Calculated properties

| crystal | space group | method | temperature derivative of the energy gap at 300 K [meV/K] | ΔE_g(ZPR) [meV] | total bandgap shift (zero-point + thermal) at 300 K [meV] | band gap shift ΔE_g at 300 K relative to 0 K [meV] | average ion-clamped dielectric constant |
|---|---|---|---|---|---|---|---|
| BaP4Te2 | Pnma | r2SCAN meta-GGA | -0.29 | -68 | -119 | -51 | 9.90 |